| compound | functional | remark | κ at 300 K in the Allen-Feldman model [W/mK] | 300 K thermal diffusivity [mm²/s] |
|---|---|---|---|---|
| melt-quenched amorphous zinc indium tin gallium oxide (In/(Zn+In+Sn+Ga) = 0.26, Sn/(Zn+In+Sn+Ga) = 0.15, Ga/(Zn+In+Sn+Ga) = 0.13) | r2SCAN+rVV10 | a learned potential made the glass; this method failed its lab check; its conductivities tend to be low | 0.825 | 0.311 |
| amorphous Sn56Al39In5 oxide | r2SCAN+rVV10 | a learned potential made the glass; this method failed its lab check; its conductivities tend to be low | 0.869 | 0.348 |